crystal & case & method & remark & quadrupole coupling eQVzz/h of ²⁷Al [MHz] & net spin on the atom (in its Voronoi cell) [electrons] \\
\hline
α-Al$_2$O$_3$ & substitutional molybdenum impurity at the aluminum site (Mo$_{\mathrm{Al}}$), charge +1, spin 1, about C1 symmetry, nucleus: Al with 6 O at 1.85 to 1.97 Å, 3.29 Å from the atom with the most spin & r2SCAN on HSE06 geometries & - & 2.04 & 0.005 \\
w-AlN & substitutional ruthenium impurity at the aluminum site (Ru$_{\mathrm{Al}}$), charge -1, spin 1, about C3v symmetry, nucleus: Al with 4 N at 1.88 to 1.90 Å, 5.41 Å from the atom with the most spin, mean of 3 alike & PBEsol on HSE06 geometries & the ground state is unsure & 2.04 & 0.002 \\